Calculated properties

## TiTeSe (C2/m, no. 12)
r²SCAN+rVV10 results
heat of formation: -1.07 eV/atom

## Pd$_2$Zn (Pnma, no. 62)
r2SCAN meta-GGA results
average QTAIM charge of Pd: -0.27 e
average QTAIM charge of Zn: 0.53 e

## K$_2$Pt(CN)$_4$Cl$_2$ (P2$_1$/c, no. 14)
r2SCAN meta-GGA results
elastic constant C$_{11}$: 31.1 GPa
elastic constant C$_{12}$: 10.5 GPa
elastic constant C$_{13}$: 14.5 GPa
elastic constant C$_{22}$: 17.7 GPa
elastic constant C$_{23}$: 6.6 GPa
elastic constant C$_{33}$: 26.9 GPa

## Cs2RbZnF6 (Fm-3m)
r2SCAN meta-GGA results
electron occupation of the 2p subshell per fluorine atom: 5.7
E$_F$-referenced center of mass of the occupied F 2p partial DOS: -1.76 eV

## Ca2Pd3SnGe4 (P-4m2)
r2SCAN meta-GGA results
interband imaginary permittivity ε″ at 0.5 eV: 71
interband imaginary permittivity ε″ at 0.75 eV: 48
interband imaginary permittivity ε″ at 1 eV: 25
interband imaginary permittivity ε″ at 1.25 eV: 18
interband imaginary permittivity ε″ at 1.5 eV: 18
interband imaginary permittivity ε″ at 2 eV: 15

## C$_7$H$_6$BFO$_2$ (P$\bar{1}$, no. 2)
r²SCAN+rVV10 shifted to the HSE06 gap results
long-wavelength index of refraction: 1.73
high-frequency relative permittivity: 3.00
refractive index at a wavelength of 589 nm: 1.77
long-wavelength refractive-index anisotropy: 0.381
birefringence value (Δn) at λ = 589 nm: 0.424
Abbe value: 26

## Ti$_4$Ru$_3$Al (Pmmm, no. 47)
r2SCAN meta-GGA results
interband imaginary permittivity ε″ at 3 eV: 28
interband imaginary permittivity ε″ at 5 eV: 11

## Cs$_2$Pu$_2$Cl$_7$ (Cmmm, no. 65)
r²SCAN+rVV10 results
Pu-projected spin moment magnitude from a calculation with spin-orbit coupling: 5.00 μ_B
total spin moment M$_{spin}$ with spin–orbit coupling (SOC): 10.72 μB per formula unit

## YSc$_2$Zr$_3$N$_6$ (C2/m, no. 12)
r2SCAN meta-GGA results
wavelength of the reflectance dip: 490 nm
R at the reflectance dip: 2 %

## Ba$_2$Zn$_4$Ga$_3$Sn (P$\bar{4}$m2, no. 115)
r2SCAN meta-GGA results
average volume per atom: 22.8 Å3/atom

## CsNaVSe$_3$ (Cmcm, no. 63)
r²SCAN+rVV10 results
effective mass of holes in the c direction: 2.4 m₀
hole effective mass along the a axis: 5.2 m₀

## Ca$_2$LaGa$_6$ (P6/mmm, no. 191)
r2SCAN meta-GGA results
reflectivity for light of wavelength 450 nm: 43 %
reflectivity for light of wavelength 550 nm: 44 %
reflectivity for light of wavelength 633 nm: 48 %
reflectivity for light of wavelength 650 nm: 47 %

## Tb4IrIn (F-43m)
r2SCAN meta-GGA results
unscreened free-electron (Drude) plasma energy: 1.45 eV
energy of the lowest plasmon mode: 12.83 eV
solar absorptance at zero transmittance: 44 %
daylight transmission at 10 nm thickness: 24 %
avg. Im ε$_{inter}$ for λ from 800 to 2500 nm: 43

## MgCoGa (Imma, no. 74)
r2SCAN meta-GGA results
magnetic moment per atom: 0.46 Bohr magnetons per atom

## Rb$_2$HgBr$_3$Cl (Immm, no. 71)
r²SCAN+rVV10 results
average QTAIM atomic volume of Rb: 30.2 Å^3
average QTAIM atomic volume of Hg: 19.6 Å^3
average QTAIM atomic volume of Br: 42.0 Å^3
average QTAIM atomic volume of Cl: 30.4 Å^3

## monoclinic CuNb$_2$O$_6$ (P2$_1$/c, no. 14)
r2SCAN meta-GGA results
Pugh's ratio B/G: 2.02
longitudinal wave velocity: 5.97 km s⁻¹
transverse speed of sound: 3.26 km s⁻¹
average sound velocity: 3.63 km s⁻¹
Debye temperature (Θ$_D$): 481 K
minimal lattice thermal conductivity (k$_{min}$): 1.4 W/m·K